First-principles data

Mn2N (dimanganese nitride) (Pbcn), spins antiparallel between neighbouring (100) planes by PBEsol → net magnetic moment 0.0 μB per atom
CoFeSi (P3m1) by r2SCAN → net magnetic moment 1.0 μB per atom
PtCo2Mo (I4/mmm) by TPSS → net magnetic moment 0.0 μB per atom
Zr2VSSe5 (Cm) by HSE06+D3(BJ) → net magnetic moment 0.2 μB per atom
IrTiHf2O8 (C2/m), (001) biaxial strain, ε = -4.5% by LDA → net magnetic moment 0.0 μB per atom
Pt5Cr (P4/mmm), (001) biaxial strain, ε = +0.5% by WC → net magnetic moment 0.1 μB per atom
FeCoAl (P3m1) by LDA → net magnetic moment 0.7 μB per atom
Ga2CoIr2FeHf2 (P-4m2) by r2SCAN (remark: doubtful) → net magnetic moment 0.1 μB per atom